Calculations on the recoil ejection of Cl from the surface of chlorinated monoclinic HfO2(-111), with 2.3 terminal Cl and 6.9 bridging Cl per nm² (kick along the outward normal to the Cl atom, which has 2 Cl-Hf bonds to the surface and lies 0.69 Å below the highest atom, 1.31 nm² cell at 0 K, one trajectory after a recoil of 6.276 eV) with r2SCAN molecular dynamics yield an upward displacement of the Cl atom at 9.17 fs of 0.52 Å, an upward displacement of the Cl atom at 19.6 fs of 1.06 Å, an upward displacement of the Cl atom at 29.52 fs of 1.50 Å, an upward displacement of the Cl atom at 43.26 fs of 2.03 Å, an upward displacement of the Cl atom at 59.35 fs of 2.55 Å and an upward displacement of the Cl atom at 77.29 fs of 3.05 Å.
With r2SCAN molecular dynamics, we obtain for the recoil ejection of Cl from the surface of (2×1)-reconstructed Si(100) surface with one H per dimer atom, to which 1.7 HCl per nm² are then added (single recoil event of 4.899 eV, outermost Cl knocked outward at 0° to the surface normal, 1 Cl-Si bond to the substrate, 1.18 nm² supercell at 0 K) an upward displacement of the Cl atom at 10.28 fs of 0.51 Å, an upward displacement of the Cl atom at 22.79 fs of 1.04 Å, an upward displacement of the Cl atom at 38.19 fs of 1.56 Å, an upward displacement of the Cl atom at 55.79 fs of 2.01 Å, an upward displacement of the Cl atom at 79.99 fs of 2.51 Å and an upward displacement of the Cl atom at 108.59 fs of 3.02 Å.
With r2SCAN molecular dynamics, we obtain for the recoil ejection of Cl from the surface of (110) surface of tungsten, initially bare, with 10.6 chlorine atoms added per square nanometer (single recoil event of 3.765 eV, outermost Cl knocked outward at 0° to the surface normal, 1 Cl-W bond to the substrate, 0.85 nm² supercell at 0 K) (remark: the fragment may still share charge with the slab where its flight was stopped) an upward displacement of the Cl atom at 13.37 fs of 0.58 Å, an upward displacement of the Cl atom at 25.01 fs of 1.03 Å, an upward displacement of the Cl atom at 41.28 fs of 1.56 Å, an upward displacement of the Cl atom at 57.19 fs of 2.00 Å, an upward displacement of the Cl atom at 79.39 fs of 2.53 Å and an upward displacement of the Cl atom at 104.7 fs of 3.07 Å.
With r2SCAN molecular dynamics, we obtain for the recoil ejection of Cl from the surface of (0001) surface of ruthenium, initially bare, with 1.3 chlorine atoms added per square nanometer (single trajectory, topmost Cl bonded to 3 Ru atoms of the slab and given 4.048 eV of kinetic energy along the outward normal, 0.76 nm² supercell, T = 0 K) an upward displacement of the Cl atom at 12.99 fs of 0.59 Å, an upward displacement of the Cl atom at 24.35 fs of 1.03 Å, an upward displacement of the Cl atom at 40.87 fs of 1.56 Å, an upward displacement of the Cl atom at 62 fs of 2.09 Å and an upward displacement of the Cl atom at 83.69 fs of 2.52 Å.
Calculations on the recoil ejection of Cl from the surface of (110) surface of copper, initially bare, with 2.8 chlorine atoms added per square nanometer (single trajectory, topmost Cl bonded to 2 Cu atoms of the slab and given 4.061 eV of kinetic energy along the outward normal, 0.72 nm² supercell, T = 0 K) with r2SCAN molecular dynamics yield an upward displacement of the Cl atom at 13 fs of 0.59 Å, an upward displacement of the Cl atom at 24.46 fs of 1.03 Å, an upward displacement of the Cl atom at 41.22 fs of 1.56 Å, an upward displacement of the Cl atom at 62.52 fs of 2.09 Å, an upward displacement of the Cl atom at 84.13 fs of 2.52 Å and an upward displacement of the Cl atom at 115.39 fs of 3.05 Å.